Calculated properties

Compound, Space group, Method, V/N [A^3/atom]
ordered GaSe₀.₂₅S₀.₇₅, "Cm, #8", rVV10, 23